First-principles data

According to B2GP-PLYP-D3(BJ)//ωB97X-D3(BJ), the reaction FeF(CO)(g) + e⁻ → FeF⁻(g) + CO⁺(g) + e⁻ (remark: not checked against measurements; spin-contaminated) has a 0 K thermochemical threshold energy of 14.18 eV.
At the CCSD(T)//ωB97X-D3(BJ) level, the gas-phase dissociative electron attachment e⁻ + AsH2(OSiMe3) → AsH2⁻ + OSiMe3 (remark: not checked against measurements) shows a 0 K thermochemical threshold energy of 2.28 eV.
According to ωB97M-V//ωB97X-D3(BJ), dissociative electron attachment to gas-phase SH producing S⁻ and H (remark: not checked against measurements) has a 0 K thermochemical threshold energy of 1.55 eV.
At the PBE0-D3(BJ)//ωB97X-D3(BJ) level, the gas-phase DEA reaction GeHBr + e⁻ → GeH⁻ + Br (remark: not checked against measurements) shows a 0 K thermochemical threshold energy of 2.28 eV.
At the CCSD(T)//ωB97X-D3(BJ) level, the gas-phase ion-pair formation e⁻ + GaMe(OH)2 → Ga(OH)2⁻ + CH3⁺ + e⁻ (remark: not checked against measurements) shows a 0 K thermochemical threshold energy of 11.00 eV.
At the r2SCAN-D4//ωB97X-D3(BJ) level, the gas-phase DEA reaction WF2Cl + e⁻ → WFCl⁻ + F (remark: not checked against measurements; a ground state's spin is unsure) shows a 0 K thermochemical threshold energy of 4.35 eV.
According to r2SCAN-D4//ωB97X-D3(BJ), the gas-phase electron-impact dissociative ionization ReO2Cl3 + e⁻ → Cl⁺ + ReO2Cl2 + 2e⁻ (remark: not checked against measurements) has a 0 K thermochemical threshold energy of 15.23 eV.
According to CCSD(T)//ωB97X-D3(BJ), the gas-phase electron-impact dissociative ionization NH2 + e⁻ → H⁺ + NH + 2e⁻ (remark: not checked against measurements) has a 0 K thermochemical threshold energy of 17.54 eV.
At the r2SCAN-D4//ωB97X-D3(BJ) level, the gas-phase electron-impact dissociative ionization NbO2Cl + e⁻ → O⁺ + NbOCl + 2e⁻ (remark: not checked against measurements) shows a 0 K thermochemical threshold energy of 20.52 eV.
At the B2GP-PLYP-D3(BJ)//ωB97X-D3(BJ) level, the gas-phase dissociative electron attachment e⁻ + AlBr3(py) → AlBr2(py)⁻ (as loosely held pieces) + Br (py: pyridine) (remark: not checked against measurements; a ground state's spin is unsure) shows a 0 K thermochemical threshold energy of 3.12 eV.
According to CCSD(T)//ωB97X-D3(BJ), the gas-phase dissociative electron attachment e⁻ + Zn(OMe)2 → Zn(OMe)⁻ + OCH3 (remark: not checked against measurements) has a 0 K thermochemical threshold energy of 2.02 eV.
According to CCSD(T)//ωB97X-D3(BJ), the gas-phase dissociative ionization e⁻ + InMe2(OiPr) → InMe(OiPr) + CH3⁺ + 2 e⁻ (remark: not checked against measurements) has a 0 K thermochemical threshold energy of 12.47 eV.
According to CCSD(T)//ωB97X-D3(BJ), the gas-phase dissociative ionization e⁻ + GeH(OMe)2 → GeH(OMe) + OCH3⁺ (rearranged) + 2 e⁻ (remark: not checked against measurements) has a 0 K thermochemical threshold energy of 9.32 eV.
At the r2SCAN-D4//ωB97X-D3(BJ) level, the gas-phase dissociative ionization e⁻ + BCl(OtBu) → B(OtBu) + Cl⁺ + 2 e⁻ (remark: not checked against measurements) shows a 0 K thermochemical threshold energy of 16.53 eV.
According to r2SCAN-D4//ωB97X-D3(BJ), the gas-phase dissociative ionization e⁻ + ZrCl4(PMe3) → ZrCl3(PMe3) + Cl⁺ + 2 e⁻ (remark: not checked against measurements) has a 0 K thermochemical threshold energy of 17.72 eV.
According to B2GP-PLYP-D3(BJ)//ωB97X-D3(BJ), dissociative electron capture by SO(OH)2 in the gas phase giving SO(OH) + OH⁻ (parent molecule: sulfurous acid) (remark: not checked against measurements) has a 0 K thermochemical threshold energy of 1.29 eV.
At the B2GP-PLYP-D3(BJ)//ωB97X-D3(BJ) level, the polar dissociation of an isolated SiH3(CF3) molecule by electron impact to isomerized SiH2(CF3)⁺ and H⁻ (remark: not checked against measurements) shows a 0 K thermochemical threshold energy of 10.00 eV.
At the r2SCAN-D4//ωB97X-D3(BJ) level, the gas-phase dissociative ionization e⁻ + Mo(CO)5(CNMe) → Mo(CO)4(CNMe) + CO⁺ + 2 e⁻ (CNMe: methyl isocyanide) (remark: not checked against measurements) shows a 0 K thermochemical threshold energy of 15.58 eV.
At the ωB97M-V//ωB97X-D3(BJ) level, the gas-phase dissociative ionization e⁻ + Co(NH2)(chd) → Co(chd) + NH2⁺ + 2 e⁻ (chd: 1,3-cyclohexadiene) (remark: not checked against measurements; a ground state's spin is unsure) shows a 0 K thermochemical threshold energy of 14.72 eV.
At the B2GP-PLYP-D3(BJ)//ωB97X-D3(BJ) level, the gas-phase ion-pair formation e⁻ + ZnHPh → ZnPh⁺ + H⁻ + e⁻ (remark: not checked against measurements) shows a 0 K thermochemical threshold energy of 9.82 eV.
At the r2SCAN-D4//ωB97X-D3(BJ) level, the gas-phase ion-pair formation e⁻ + WCl5(NHMe) → WCl4(NHMe)⁺ + Cl⁻ + e⁻ (remark: not checked against measurements) shows a 0 K thermochemical threshold energy of 6.65 eV.
At the CCSD(T)//ωB97X-D3(BJ) level, the gas-phase dissociative ionization e⁻ + GaMe3(PH3) → GaMe2(PH3)⁺ + CH3 + 2 e⁻ (remark: not checked against measurements) shows a 0 K thermochemical threshold energy of 8.50 eV.
At the r2SCAN-D4//ωB97X-D3(BJ) level, loss of neutral SiH3 on electron ionization of gaseous (SiH3)2O to leave a rearranged SiH3O⁺ cation and 2 free electrons (remark: not checked against measurements) shows a 0 K thermochemical threshold energy of 11.54 eV.
According to B2GP-PLYP-D3(BJ)//ωB97X-D3(BJ), the gas-phase dissociative electron attachment e⁻ + IrH2F → IrH2 + F⁻ (remark: not checked against measurements) has a 0 K thermochemical threshold energy of 0.62 eV.
According to B2GP-PLYP-D3(BJ)//ωB97X-D3(BJ), the gas-phase DEA reaction SbOCl2 + e⁻ → SbCl2 + O⁻ (remark: not checked against measurements) has a 0 K thermochemical threshold energy of 1.47 eV.
At the CCSD(T)//ωB97X-D3(BJ) level, the gas-phase dissociative ionization e⁻ + SiCl(NHMe) → SiCl + NHMe⁺ (rearranged) + 2 e⁻ (remark: not checked against measurements) shows a 0 K thermochemical threshold energy of 10.26 eV.
At the r2SCAN-D4//ωB97X-D3(BJ) level, the gas-phase ion-pair formation e⁻ + HfCl3(OSiMe3) → HfCl2(OSiMe3)⁺ (rearranged) + Cl⁻ + e⁻ (remark: not checked against measurements) shows a 0 K thermochemical threshold energy of 8.21 eV.
According to r2SCAN-D4//ωB97X-D3(BJ), the gas-phase dissociative ionization e⁻ + Ti(NHMe)(OMe)3 → Ti(OMe)3⁺ + NHMe + 2 e⁻ (remark: not checked against measurements) has a 0 K thermochemical threshold energy of 9.62 eV.
At the PBE0-D3(BJ)//ωB97X-D3(BJ) level, the gas-phase DEA reaction AlF(NH2) + e⁻ → Al(NH2) + F⁻ (remark: not checked against measurements) shows a 0 K thermochemical threshold energy of 1.67 eV.
According to PBE0-D3(BJ)//ωB97X-D3(BJ), the gas-phase ion-pair formation e⁻ + ZnMeEt → ZnEt⁺ + CH3⁻ + e⁻ (remark: not checked against measurements) has a 0 K thermochemical threshold energy of 10.03 eV.
According to r2SCAN-D4//ωB97X-D3(BJ), the gas-phase dissociative electron attachment e⁻ + OsOCl → OsO + Cl⁻ (remark: not checked against measurements; a ground state's spin is unsure; lacks the spin-orbit correction) has a 0 K thermochemical threshold energy of 0.92 eV.
According to r2SCAN-D4//ωB97X-D3(BJ), the gas-phase ion-pair formation e⁻ + BHF → BF⁺ + H⁻ + e⁻ (remark: not checked against measurements) has a 0 K thermochemical threshold energy of 12.38 eV.